Computed values

* clean Si(001)-2×1 with −1.5% in-plane biaxial strain, reaction Bi (adatom) + Si (top layer) → Bi (top layer) + Si (adatom) (incorporation of an adatom), periodic surface cell, 2.29 nm²: RPBE//r²SCAN+rVV10 (remark: not checked against measurements) incorporation energy E_inc, negative for favourable incorporation 0.04 eV